- cubic MgS(100)/monoclinic TaON(100) interface: r2SCAN+rVV10 work of separation W_sep 1.16 J/m^2, shortest distance across the interface 1.99 Å, interface dipole -1.43 eV
- orthorhombic ScAlN₂(010) [wurtzite (10-10)]/trigonal Pr₂O₃(0001) interface: r2SCAN+rVV10 work of separation W_sep 1.65 J/m^2, shortest distance across the interface 2.01 Å, interface dipole -0.316 eV
- cubic PtAl(100)/monoclinic ZrO₂(111̄) interface: r2SCAN+rVV10 (remark: this method failed a lab check: work of separation) work of separation W_sep 1.24 J/m^2
- cubic NdSe(100)/cubic AlSb(110) interface: r2SCAN+rVV10 (remark: this method failed a lab check: work of separation) work of separation W_sep 1.02 J/m^2
- cubic TiN(100)/orthorhombic perovskite NaMgF₃(001) interface: r2SCAN+rVV10 (remark: this method failed a lab check: work of separation) work of separation W_sep 0.941 J/m^2
- cubic SrO(100)/trigonal MgCl₂(0001) interface: r2SCAN+rVV10 work of separation W_sep 0.230 J/m^2, shortest distance across the interface 3.28 Å, interface dipole 0.229 eV
- Im-3m Ta(111) on P-3c1 Mg4Ta2O9(0001): r2SCAN+rVV10 (remark: this method failed a lab check: work of separation) work of separation W_sep 1.74 J/m^2
- trigonal MgCl₂(0001)/hexagonal Ba₄Ta₂O₉(0001) interface: r2SCAN+rVV10 work of separation W_sep 0.167 J/m^2, shortest distance across the interface 3.38 Å, interface dipole 0.133 eV
- trigonal MgCl₂(0001)/tetragonal ZrO₂(101) interface: r2SCAN+rVV10 work of separation W_sep 0.343 J/m^2, shortest distance across the interface 3.19 Å, interface dipole -0.641 eV
- orthorhombic BaTiO₃(100)/tetragonal AlInAs₂(100) [zincblende (110)] interface: r2SCAN+rVV10 work of separation W_sep 0.872 J/m^2, shortest distance across the interface 1.84 Å, interface dipole -0.812 eV
- Fm-3m LaS(100) on R-3m HgIn(11-20): r2SCAN+rVV10 work of separation W_sep 1.32 J/m^2, shortest distance across the interface 3.31 Å, CPD -2.08 eV
- hexagonal K₃Bi(101̄0)/tetragonal Cu₂HgSiTe₄(103) interface: r2SCAN+rVV10 work of separation W_sep 0.695 J/m^2, shortest distance across the interface 2.64 Å, interface dipole -2.02 eV